Calculated properties

At the HSE06+BSE level, WBa3O6 (space group #225) (under 15 GPa pressure) shows a binding energy of the lowest direct exciton of 0.619 eV, an energy of the lowest bright exciton of 3.471 eV and a refractive index at 589 nm with excitons of 2.164.

In experiments on AlTi (phase not stated), the band gap is 0 eV (metallic, no gap). According to HSE03, gamma-AlTi (space group #123) has a computed band gap of 0.00 eV.